crystal, space group, case, functional, result
AlPt5Mg4, No. 123, -, r2SCAN+SOC, density of states within about 0.2 eV of the Fermi energy 0.261 states/eV per atom
GaCoGe, -, "thin film exposing the (110) face, ~10 Å thick, indexed on the ordered crystal's axes, outermost Co replaced by Mn", AM05, density of states within about 0.2 eV of the Fermi energy 0.631 states/eV per atom; spin polarization P close to the Fermi level 0.05 %; maximum local spin moment 3.263 μ_B